Computed values

low-density amorphous InGaZnO₄ (5.24 g/cm³) with one O atom replaced by N, at an O site originally bonded to Ga at 1.81 Å, Ga at 1.86 Å, Zn at 2.00 Å by HSE06 (relaxed in HSE06) (remark: a learned potential made the glass; not checked against measurements, and a related check on crystals missed; one site in one model; includes a lasting rearrangement of the glass) -> transition level below conduction band (+1/0) 1.58 eV, transition level above valence band (+1/-1) 1.76 eV, transition level above valence band (+1/0) 1.07 eV
one N atom replacing one O atom in amorphous In-Ga-Zn oxide (In:Ga:Zn atomic ratio 1:1:2), at an O site originally bonded to In at 2.04 Å, Zn at 2.07 Å, Zn at 2.10 Å, In at 2.17 Å by HSE06 (relaxed in HSE06) (remark: a learned potential made the glass; not checked against measurements, and a related check on crystals missed; the RPA puts such levels lower in energy; one site in one model) -> transition level below conduction band (+1/-1) 0.84 eV
one F atom replacing one O atom in amorphous In-Ga-Zn oxide (In:Ga:Zn atomic ratio 2:1:3), at an O site originally bonded to Ga at 1.86 Å, Zn at 1.99 Å, Zn at 2.07 Å, In at 2.24 Å by HSE06 (relaxed in HSE06) (remark: a learned potential made the glass; not checked against measurements; one site in one model) -> transition level below conduction band (+1/-1) -0.58 eV
V_O filled by one H in amorphous In-Ga-O, In:Ga = 1:2, mean over 3 sites with 1 In + 3 Ga around the site by HSE (remark: a learned potential made the glass; not checked against measurements; the RPA puts such levels lower in energy; some of its traps are shallow in r2SCAN, and may ionise in a larger cell) -> transition level below conduction band (+1/-1) -0.76 eV, transition level below conduction band (+1/-1, after any downhill hop at each charge) -0.76 eV
interstitial O in amorphous In-Zn oxide (In:Zn = 1:2), mean over sites by HSE06 (relaxed in HSE06) (remark: a learned potential made the glass; not checked against measurements, and a related check on crystals missed; the RPA puts such levels lower in energy) -> transition level below conduction band (0/-2) 0.68 eV
Ge on B's site beside an adatom of H in free-standing monolayer h-BN by r²SCAN+rVV10 (remark: the conduction band edge is a weakly bound state; such values missed their lab check) -> transition level below conduction band (+1/0) 6.15 eV, transition level below conduction band (0/-1) 0.07 eV
one N atom replacing one O atom in amorphous In-Ga-Zn oxide (In:Ga:Zn atomic ratio 1:3:2), at an O site originally bonded to Ga at 1.85 Å, In at 2.06 Å, In at 2.12 Å, Zn at 2.47 Å by HSE (remark: a learned potential made the glass; not checked against measurements, and a related check on crystals missed; the RPA puts such levels lower in energy; one site in one model) -> transition level below conduction band (+1/-1) 1.37 eV
O interstitial in amorphous In-Ga-Zn-O (In:Ga:Zn = 1:4:1), at a site where it rests at charge 0 as a peroxide ion, with O bonded to Ga at 1.92 Å, Ga at 1.95 Å, and O bonded to Zn at 2.07 Å, In at 2.25 Å by HSE06 (relaxed in HSE06) (remark: a learned potential made the glass; not checked against measurements, and a related check on crystals missed; one site in one model) -> transition level below conduction band (0/-1) 1.25 eV, transition level below conduction band (-1/-2) 1.56 eV, transition level above valence band (0/-2) 1.84 eV, transition level above valence band (0/-1) 2.00 eV, transition level above valence band (-1/-2) 1.69 eV
one N atom replacing one O atom in amorphous In-Ga-Zn oxide (In:Ga:Zn atomic ratio 10:1:1), at an O site originally bonded to In at 2.07 Å, In at 2.10 Å, In at 2.16 Å by HSE (remark: a learned potential made the glass; not checked against measurements, and a related check on crystals missed; the RPA puts such levels lower in energy; one site in one model) -> transition level below conduction band (+1/-1) 0.17 eV
an interstitial O2 molecule in amorphous In2O3, at a site beside a void where it rests at charge 0 as a triplet O2 molecule, with O bonded to no metal, and O bonded to no metal by HISS (remark: a learned potential made the glass; not checked against measurements, and a related check on crystals missed; one site in one model) -> transition level below conduction band (0/-2) 0.53 eV, transition level below conduction band (0/-1) 0.89 eV, transition level below conduction band (-1/-2) 0.18 eV
self-trapped holes (a peroxide at charge +2) in amorphous In-Zn oxide (In:Zn = 2:1), mean over sites at the top of the valence band by HSE (remark: a learned potential made the glass; not checked against measurements, and a related check on crystals missed) -> transition level below conduction band (+2/0) 1.10 eV, transition level above valence band (+2/0) 0.82 eV
one N atom replacing one O atom in amorphous In-Ga-Zn oxide (In:Ga:Zn atomic ratio 2:3:1), at an O site originally bonded to Ga at 1.91 Å, Zn at 1.95 Å, Zn at 1.98 Å, In at 2.20 Å by DD-PBE0 (remark: a learned potential made the glass; not checked against measurements, and a related check on crystals missed; a single hole may be bound too weakly; one site in one model) -> transition level below conduction band (0/-1) 1.94 eV, transition level above valence band (0/-1) 1.80 eV
H interstitial in amorphous In-Ga-Zn-O (In:Ga:Zn = 4:2:3), 168-atom sample no. 5 by HSE (remark: a learned potential made the glass; not checked against measurements; the RPA puts such levels lower in energy; the trap may ionise in a larger cell) -> transition level below conduction band (+1/-1, between each charge's most stable site) -0.86 eV
self-trapped holes (a peroxide at charge +2) in amorphous In-Ga oxide (In:Ga = 3:1), on atoms within a few Å of an O site at the top of the valence band, originally bonded to Ga at 1.82 Å, In at 2.06 Å, In at 2.10 Å by HSE06 (relaxed in HSE06) (remark: a learned potential made the glass; not checked against measurements, and a related check on crystals missed; one site in one model; includes a lasting rearrangement of the glass) -> transition level below conduction band (+2/+1) 0.58 eV, transition level below conduction band (+1/0) 1.49 eV, transition level above valence band (+2/+1) 1.80 eV, transition level above valence band (+1/0) 0.90 eV